Crystal	Symmetry	Functional	Result
Rb3Mo2Cl9	P63/mmc	r²SCAN+U+rVV10 and HSE06	ε<sub>∞</sub> 3.03; ε<sub>ion</sub> 2.97; n 1.74; birefringence 0.092; reflectance in the transparent region below the gap 0.073; clamped-ion polarisability 36.8 Å³ per formula unit
triclinic BiMg<sub>3</sub>Sb	P-1	r²SCAN and r²SCAN+rVV10	ε<sub>∞</sub> 9.29; ε<sub>ion</sub> 4.73; n 3.05; birefringence 0.015; reflectance in the transparent region below the gap 0.256; clamped-ion polarisability 26.5 Å³ per formula unit
AgVO2(SeO3)	Pbcm	HSE06	ε<sub>∞</sub> 4.51; n 2.12; birefringence 0.438; reflectance in the transparent region below the gap 0.130; clamped-ion polarisability 14.1 Å³ per formula unit
Mg(BH4)2	P42nm	HSE06	ε<sub>∞</sub> 2.59; n 1.61; birefringence 0.014; reflectance in the transparent region below the gap 0.054; clamped-ion polarisability 7.77 Å³ per formula unit
Li3Sc(BO3)2	P21/c	r2SCAN	ε<sub>∞</sub> 2.97; ε<sub>ion</sub> 6.53; n 1.72; birefringence 0.053; reflectance in the transparent region below the gap 0.071; clamped-ion polarisability 10.9 Å³ per formula unit
triclinic BaBS<sub>3</sub>	P1	HSE06	ε<sub>∞</sub> 4.25; n 2.06; birefringence 0.327; reflectance in the transparent region below the gap 0.120; clamped-ion polarisability 15.5 Å³ per formula unit
triclinic C<sub>4</sub>H<sub>12</sub>BKO<sub>12</sub>Sr	P1	HSE06	ε<sub>∞</sub> 2.36; n 1.54; birefringence 0.083; reflectance in the transparent region below the gap 0.045; clamped-ion polarisability 21.0 Å³ per formula unit
orthorhombic NbO<sub>5</sub>P	Pna2<sub>1</sub>	HSE06	ε<sub>∞</sub> 3.56; n 1.89; birefringence 0.098; reflectance in the transparent region below the gap 0.094; clamped-ion polarisability 11.2 Å³ per formula unit
orthorhombic Ir<sub>2</sub>NbYSb<sub>2</sub>	Pmn2<sub>1</sub>	r2SCAN	ε<sub>∞</sub> 16.3; ε<sub>ion</sub> 6.47; n 4.04; birefringence 0.035; reflectance in the transparent region below the gap 0.364; clamped-ion polarisability 25.8 Å³ per formula unit
monoclinic MnCsP<sub>4</sub>O<sub>12</sub>	P2<sub>1</sub>	HSE06	ε<sub>∞</sub> 2.58; n 1.61; birefringence 0.051; reflectance in the transparent region below the gap 0.054; clamped-ion polarisability 21.4 Å³ per formula unit
rhombohedral LuTlSe<sub>2</sub>	R-3m	HSE06	ε<sub>∞</sub> 7.32; n 2.71; birefringence 0.168; reflectance in the transparent region below the gap 0.212; clamped-ion polarisability 17.7 Å³ per formula unit
Na2LiAlP2	Cmce	HSE06	ε<sub>∞</sub> 6.07; n 2.46; birefringence 0.246; reflectance in the transparent region below the gap 0.179; clamped-ion polarisability 16.9 Å³ per formula unit